Computed values

crystal, system, method, remark, result
lead-doped SnO2 (space group P42/mnm) with 4.17% of the tin substituted (1.1×10²¹ dopant atoms/cm³), "neutral dopants in a periodic supercell, undoped r2SCAN lattice parameters, without SOC", r2SCAN, not checked against measurements, number of free carriers per dopant in the host's bands 0.00
"Ge-substituted SnO2 (P42/mnm, Sn-site dopant fraction x = 4.17%, N_Ge = 1.1×10²¹ cm⁻³)", "neutral dopants on a regular lattice, r2SCAN cell of the dopant-free crystal, SOC off", TASK on r2SCAN geometries, not checked against measurements, number of free carriers per dopant in the host's bands 0.00
β-Ga2O3 (C2/m) with In on 8.33% of the Ga sites (3.2×10²¹ cm⁻³), "periodic array of neutral dopants, site beside 6 O, at the undoped r2SCAN lattice, no spin-orbit coupling", HSE06 on r2SCAN geometries, not checked against measurements, number of free carriers per dopant in the host's bands 0.00; theoretical band gap of the undoped host 4.151 eV; theoretical gap between the doped cell's filled and empty bands (at the sampled k-points) 4.195 eV
"Ga-doped 4H-SiC (P6₃mc, 1.3×10²¹ cm⁻³, 2.78% of C sites substituted)", "neutral dopant in a periodic supercell, hexagonal site with 4 Si neighbors, undoped r2SCAN lattice parameters, 3m site symmetry, without SOC", HSE06 on r2SCAN geometries, "not checked against measurements; another form is close in energy, and other methods may prefer it; one dopant per cell can't show mixed charge states", number of free carriers per dopant in the host's bands 0.00
SiGe (F-43m) with Sn replacing 1.56% of the Si atoms (3.7×10²⁰ cm⁻³), "neutral dopants arranged periodically in an ordered alloy, fixed undoped r2SCAN cell, without spin-orbit interaction", HSE06 on r2SCAN geometries, not checked against measurements, number of free carriers per dopant in the host's bands 0.00; theoretical band gap of the undoped host 1.092 eV; theoretical gap between the doped cell's filled and empty bands (at the sampled k-points) 1.074 eV
InAs (F-43m) with Tl replacing 3.12% of the In atoms (5.6×10²⁰ cm⁻³), "periodically repeated neutral impurity, at the pure host's r2SCAN+rVV10 lattice constants, SOC not included", TASK on r2SCAN geometries, not checked against measurements, number of free carriers per dopant in the host's bands 0.00
bulk InAs (F-43m) in which Bi substitutes for 6.25% of the As (N_Bi = 1.1×10²¹ cm⁻³), "periodically repeated neutral impurity, at the pure host's r2SCAN+rVV10 lattice constants, SOC not included", HSE06 on r2SCAN geometries, not checked against measurements, number of free carriers per dopant in the host's bands 0.00; theoretical band gap of the undoped host 0.377 eV; theoretical gap between the doped cell's filled and empty bands (at the sampled k-points) 0.302 eV
Ia-3 phase of In2O3 in which lanthanum substitutes for 6.25% of the indium atoms (1.9×10²¹ dopants per cm³), "charge-neutral periodic doping, site bonded to 6 oxygen atoms, cell fixed to the undoped r2SCAN lattice, dopant site symmetry 2, no spin-orbit interaction", LAK on r2SCAN geometries, "not checked against measurements; another form is close in energy, and other methods may prefer it", number of free carriers per dopant in the host's bands 0.00
crystalline InGaZnO4 (R3m) at a substitutional Se doping level of 1.4×10²¹/cm³ (O-site fraction 2.78%), "crystal with Ga and Zn in separate layers, periodic array of neutral dopants, site beside 1 Ga and 3 Zn, at the undoped r2SCAN lattice, site symmetry m, no spin-orbit coupling", r2SCAN, "not checked against measurements; another form is close in energy, and other methods may prefer it", number of free carriers per dopant in the host's bands 0.00
bulk SiGe (F-43m) in which C substitutes for 6.25% of the Ge (N_C = 1.5×10²¹ cm⁻³), "neutral dopants arranged periodically in an ordered alloy, fixed undoped r2SCAN cell, without spin-orbit interaction", LAK on r2SCAN geometries, not checked against measurements, number of free carriers per dopant in the host's bands 0.00
SiGe (F-43m) with Pb replacing 3.12% of the Si atoms (7.3×10²⁰ cm⁻³), "neutral dopants arranged periodically in an ordered alloy, fixed undoped r2SCAN cell, without spin-orbit interaction", LAK on r2SCAN geometries, not checked against measurements, number of free carriers per dopant in the host's bands 0.00
"heavily germanium-doped 3C-SiC (F-43m, doping concentration 3.0×10²¹ cm⁻³, 6.25% C-site substitution)", "neutral dopants on a regular lattice, r2SCAN cell of the dopant-free crystal, SOC off", r2SCAN, not checked against measurements, number of free carriers per dopant in the host's bands 0.00
bulk GaAs (F-43m) in which Al substitutes for 6.25% of the Ga (N_Al = 1.4×10²¹ cm⁻³), "neutral dopants on a regular lattice, r2SCAN cell of the dopant-free crystal, SOC off", r2SCAN, not checked against measurements, number of free carriers per dopant in the host's bands 0.00
In2O3 (Ia-3) with Lu on 3.12% of the In sites (9.5×10²⁰ cm⁻³), "periodic array of neutral dopants, site beside 6 O, at the undoped r2SCAN lattice, site symmetry 2, no spin-orbit coupling", TASK on r2SCAN geometries, "not checked against measurements; another form is close in energy, and other methods may prefer it", number of free carriers per dopant in the host's bands 0.00
4H-SiC (P63mc) with Ge on 6.25% of the Si sites (3.0×10²¹ cm⁻³), "periodic array of neutral dopants, site beside 4 C (hexagonal), at the undoped r2SCAN lattice, site symmetry 3m, no spin-orbit coupling", LAK on r2SCAN geometries, "not checked against measurements; another form is close in energy, and other methods may prefer it", number of free carriers per dopant in the host's bands 0.00
bulk GaAs (F-43m) in which B substitutes for 6.25% of the Ga (N_B = 1.4×10²¹ cm⁻³), "neutral dopants on a regular lattice, r2SCAN cell of the dopant-free crystal, SOC off", TASK on r2SCAN geometries, not checked against measurements, number of free carriers per dopant in the host's bands 0.00
Si3Ge (P-4m2) at a substitutional C doping level of 1.5×10²¹/cm³ (4.17% of Si positions), "ordered alloy, periodic array of neutral dopants, site beside 4 Si, at the undoped r2SCAN lattice, site symmetry -42m, no spin-orbit coupling", LAK on r2SCAN geometries, "not checked against measurements; another form is close in energy, and other methods may prefer it", number of free carriers per dopant in the host's bands 0.00
F-43m 3C-SiC with 1.56% Sn occupancy of the Si site (7.6×10²⁰ cm⁻³), "neutral dopants on a regular lattice, r2SCAN cell of the dopant-free crystal, SOC off", LAK on r2SCAN geometries, not checked against measurements, number of free carriers per dopant in the host's bands 0.00
"Se-doped ZnO (P63mc, 2.78% of O sites substituted, 1.2×10²¹ cm⁻³)", "neutral dopants on a regular lattice, r2SCAN cell of the dopant-free crystal, SOC off", r2SCAN, not checked against measurements, number of free carriers per dopant in the host's bands 0.00
bulk SiGe (F-43m) in which Sn substitutes for 6.25% of the Ge (N_Sn = 1.5×10²¹ cm⁻³), "neutral dopants arranged periodically in an ordered alloy, fixed undoped r2SCAN cell, without spin-orbit interaction", LAK on r2SCAN geometries, not checked against measurements, number of free carriers per dopant in the host's bands 0.00
beta-Ga2O3 (C2/m) containing 1.6×10²¹ boron atoms per cubic centimeter in place of 4.17% of its gallium atoms, "neutral dopant in a periodic supercell, site coordinated by 4 O, undoped r2SCAN lattice parameters, Cs site symmetry, without SOC", LAK on r2SCAN geometries, "not checked against measurements; another form is close in energy, and other methods may prefer it", number of free carriers per dopant in the host's bands 0.00
bulk InAs (F-43m) in which B substitutes for 6.25% of the In (N_B = 1.1×10²¹ cm⁻³), "periodically repeated neutral impurity, at the pure host's r2SCAN+rVV10 lattice constants, SOC not included", LAK on r2SCAN geometries, not checked against measurements, number of free carriers per dopant in the host's bands 0.00
"Si-doped GaN (P63mc, 2.78% of N sites substituted, 1.2×10²¹ cm⁻³)", "neutral dopants on a regular lattice, r2SCAN cell of the dopant-free crystal, SOC off", LAK on r2SCAN geometries, not checked against measurements; one dopant per cell can't show mixed charge states, number of free carriers per dopant in the host's bands 0.00
F-43m 3C-SiC with 1.56% Ge occupancy of the C site (7.6×10²⁰ cm⁻³), "neutral dopants on a regular lattice, r2SCAN cell of the dopant-free crystal, SOC off", HSE06 on r2SCAN geometries, not checked against measurements, number of free carriers per dopant in the host's bands 0.00; theoretical band gap of the undoped host 2.223 eV; theoretical gap between the doped cell's filled and empty bands (at the sampled k-points) 1.605 eV